Computed values

- low-density a-InGaZnO4 (ρ = 5.53 g/cm³), Ga atom (bonded to 5 O at 1.85 to 2.14 Å), defect-free, melt-quenched sample 3: r2SCAN with semicore states (remark: such values missed their lab check; a learned potential made the glass) ⁷¹Ga quadrupolar coupling constant C_Q 10.9 MHz